Calculated properties

Within PBE+D3(BJ), the InGaPSb(11-20) surface in P3m1 (8.5 Å thick film) (remark: doubtful: it includes the strain energy of another functional's geometry) is found to have a surface energy of 0.4 J/m². The (11-20) surface of DyGa2 in P6/mmm (4.3 Å film) was studied in PBE, where its surface energy equals 0.9 J/m². Within PBE, the (110) surface of BC2N in P2221 (12.8 Å film) (remark: doubtful: it includes the strain energy of another functional's geometry) is found to have a surface energy of 3.0 J/m². Within vdW-DF-cx, the C14 Laves phase CaLi₂(10-10) surface in P6₃/mmc (5.3 Å thick film) (remark: doubtful: it includes the strain energy of another functional's geometry) is found to have a surface energy of 0.7 J/m². Within PET-OMat-S (machine-learned potential), the L11 NiCu(10-10) surface in R-3m (4.3 Å thick film) is found to have a surface energy of 2.1 J/m². the YPbPS(110) surface in P4/mmm (11.6 Å thick film) was studied in rev-vdW-DF2 (remark: doubtful: it includes the strain energy of another functional's geometry), where its surface energy equals 0.6 J/m². Measurements on GaAs (zinc-blende, F-43m) find a surface energy of 0.86 J/m² ((110) face). The (11-20) surface of GaAs in P63/mmc (7.5 Å film) was studied in rSCAN (remark: doubtful: it includes the strain energy of another functional's geometry), where its surface energy equals 0.3 J/m². Within PBEsol, the ScAlO₃(100) surface in C2/m (12.5 Å thick film) (remark: doubtful: it includes the strain energy of another functional's geometry) is found to have a surface energy of 0.6 J/m².